DFT results

a-GeSe$_{2}$, reaction Se-Se + H2 → Se-H + H-Se of one molecule with one Se-Se bond, at one 2.31 Å bond picked for a low transition state and for a low product, with the attacked Se bonded to 1 Se and 1 Ge, and the leaving Se to 1 Se and 1 Ge at an angle of 100° to the bond / rev-vdW-DF2 on r²SCAN+rVV10 geometries (remark: barely checked against measurements; a learned potential made the glass; other bonds change too; probably about 0.2 eV too low, to judge by coupled cluster on molecules; the highest of 2 saddles; a higher saddle may lie on the way) / reaction barrier measured from the free molecule and the empty glass: 0.85 eV / transition-state energy above the molecule's lowest state beside the bond: 0.96 eV
a-TiSi$_{2}$O$_{6}$, reaction Si-O + NH3 → Si-NH2 + H-O of one molecule with one Si-O bond, one bond selected for low product energy, r = 1.61 Å, CN(attacked Si) = 4 O, CN(leaving O) = 1 Si + 1 Ti, angle at the leaving atom 159° / r²SCAN+rVV10 (remark: barely checked against measurements; a learned potential made the glass; other bonds change too; probably about 0.2 eV too low, to judge by coupled cluster on molecules; the search is unsure in glasses with a metal; the highest of 3 saddles; includes a lasting rearrangement of the glass) / reaction barrier measured from the free molecule and the empty glass: 0.00 eV
amorphous La2Si2O7, reaction La-O + H2S → La-SH + H-O of one molecule with one La-O bond, lowest found in a search over such bonds / r²SCAN+rVV10 (remark: barely checked against measurements; a learned potential made the glass; probably about 0.2 eV too low, to judge by coupled cluster on molecules; the search is unsure in glasses with a metal; the molecule may have easier ways to react; the attacked bond doesn't fully break) / reaction barrier measured from the free molecule and the empty glass: -0.48 eV
Si(111), with one H on each top Si atom, etch step (*Si)SiI3 + I(g) → *Si• + SiI4(g) (I• breaking the last Si-Si back bond; once the site has reacted with 2 HI), 1.15 nm² cell / r²SCAN+rVV10 (remark: this method missed its lab check on barriers; its electronic state is in doubt; other bonds change too; semilocal DFT tends to lower or remove radicals' barriers; the path was followed in a higher electronic state; without the halogen atom's spin-orbit coupling) / ΔE$_{TS}$ (relative to the separated reactants): 0.56 eV
a-Zn$_{2}$SiO$_{4}$, reaction Zn-O + H2 → Zn-H + H-O of one molecule with one Zn-O bond, one representative site: d(Zn–O) = 2.07 Å, attacked Zn neighbors 5 O, leaving O neighbors 1 Si + 3 Zn, ∠Zn–O–X = 96°, 117°, 121° from this bond / rev-vdW-DF2 on r²SCAN+rVV10 geometries (remark: barely checked against measurements; a learned potential made the glass; probably about 0.2 eV too low, to judge by coupled cluster on molecules; the search is unsure in glasses with a metal; reducing the cations instead may be far more favourable; a higher saddle may lie on the way) / reaction barrier measured from the free molecule and the empty glass: 1.98 eV / transition-state energy above the molecule's lowest state beside the bond: 1.10 eV
BPSG with an atomic ratio B:P:Si = 3:2:14 (modeled as Si$_{28}$B$_{6}$P$_{4}$O$_{75}$), reaction Si-O + HCl → Si-Cl + H-O of one molecule with one Si-O bond, one representative site, d(Si–O) = 1.61 Å, ∠Si–O–Si = 150°, attacked Si bound to 4 O, leaving O to 2 Si / r²SCAN+rVV10 (remark: barely checked against measurements; the glass is a bond-switching model; probably about 0.2 eV too low, to judge by coupled cluster on molecules) / reaction barrier measured from the free molecule and the empty glass: 1.56 eV / transition-state energy above the molecule's lowest state beside the bond: 1.95 eV
a-Y$_{2}$O$_{3}$, reaction Y-O + NH3 → Y-NH2 + H-O of one molecule with one Y-O bond, for one 2.12 Å bond chosen for a low-energy transition state, attacked Y bonded to 5 O, leaving O bonded to 4 Y at 96°, 98° and 160° to that bond / rev-vdW-DF2 on r²SCAN+rVV10 geometries (remark: barely checked against measurements; a learned potential made the glass; other bonds change too; probably about 0.2 eV too low, to judge by coupled cluster on molecules; the search is unsure in glasses with a metal; the attacked bond doesn't fully break) / reaction barrier measured from the free molecule and the empty glass: -0.03 eV
porous carbon-doped oxide (SiCOH) with a methyl-to-silicon ratio of 2:3 (Si$_{27}$C$_{18}$O$_{45}$H$_{54}$ supercell), reaction Si-O + H2S → Si-SH + H-O of one molecule with one Si-O bond, scission of a representative 1.63 Å bond, with 3 O and 1 C around the attacked silicon and 2 Si subtending 143° at the leaving oxygen / rev-vdW-DF2 on r²SCAN+rVV10 geometries (remark: barely checked against measurements; the glass is a bond-switching model; probably about 0.2 eV too low, to judge by coupled cluster on molecules) / reaction barrier measured from the free molecule and the empty glass: 1.90 eV / transition-state energy above the molecule's lowest state beside the bond: 2.24 eV